{"compound": "Zn₃HgS₄", "space_group": "Cm", "system": "P = 2 GPa", "method": "HSE06", "calculated minimum direct energy gap [eV]": 2.326}
{"compound": "Sc₂Ag₂S₃Se", "space_group": "C2", "system": "biaxially strained by -2% in the (001) plane", "method": "r2SCAN", "remark": "without LO-TO splitting", "top zone-centre optical mode [cm⁻¹]": 355}
{"compound": "GaRhRuHf", "space_group": "F4̄3m", "method": "SCAN", "V/N [Å³/atom]": 15}
{"compound": "half-Heusler IrNbGe", "space_group": "F4̄3m", "method": "PBEsol", "lowest q = 0 optical phonon frequency ν_opt (minus sign if imaginary) [cm⁻¹]": 199.7, "signed birefringence (n_ε − n_ω)": 0.000}
{"compound": "scheelite scandium vanadate", "system": "biaxially strained by +0.75% in the (001) plane", "method": "PBEsol", "lowest q = 0 optical phonon frequency ν_opt (minus sign if imaginary) [cm⁻¹]": 175.1, "average high-frequency dielectric constant": 6.143, "zero-frequency electronic refractive index (directional average)": 2.478, "signed birefringence (n_ε − n_ω)": -0.172}
{"compound": "GaInCr₂O₈", "space_group": "Imm2", "method": "r2SCAN+rVV10", "magnetic moment per atom [Bohr magnetons per atom]": 0.2}
{"compound": "NiRhCa₂Ge₂", "space_group": "P4̄m2", "method": "HISS", "electronic DOS in a window of about ±0.2 eV centered on the Fermi energy [states/eV per atom]": 0.628, "elastic constant C11 [GPa]": 126.5, "elastic constant C12 [GPa]": 17.63, "elastic constant C13 [GPa]": 49.76, "elastic constant C33 [GPa]": 93.64, "elastic constant C44 [GPa]": 37.59}
{"compound": "Ga4AlP5", "space_group": "Imm2", "method": "r2SCAN", "remark": "without LO-TO splitting", "top zone-centre optical mode [cm⁻¹]": 445}